DFT results

crystal	system	method	remark	log10 of the prefactor of the reaction from the adsorbed state in s⁻¹ (250 °C)	log10 of the rate constant of the reaction from the adsorbed state in s⁻¹ (250 °C)
bare Ru(0001)	reaction HfCp(NMe2)3 → Hf(C5H5)(NMe2)2* + NMe2* (HfCp(NMe2)3 = (cyclopentadienyl)tris(dimethylamido)hafnium) at a full inhibitor layer of 3-hexyne (bound by hexyne → C6H9* + ½ H2; 3.2 per nm²), less one molecule per cell,, 1.57 nm² cell, gas at 10 Pa	transition-state theory on r2SCAN+rVV10	not checked against measurements; with estimated vibrations	8.4	-15.0
α-cristobalite SiO2(101) surface with 4.9 Si-H groups per nm²	reaction Si-H* + Ru(tmm)(CO)3 → Si-Ru(CO)3(tmm·H)* (Ru(tmm)(CO)3 = tricarbonyl(trimethylenemethane)ruthenium), A = 1.63 nm², P = 10 Pa	transition-state theory on r2SCAN+rVV10	this method missed its lab check on sticking probabilities; with estimated vibrations	13.8	-10.6
amorphous HfO2 surface bearing 6.7 OH groups per nm²	reaction HfCl4 → HfCl3* + Cl* at a full inhibitor layer of bis(dimethylamino)dimethylsilane (bound by SiMe2(NMe2)2 + H* → SiC4H12N* + C2H7N; 1.7 per nm²), A = 1.19 nm², P = 10 Pa	transition-state theory on r2SCAN+rVV10	not checked against measurements; includes a rearrangement of the surface; one patch of a glass that a learned potential made; with estimated vibrations	13.0	2.3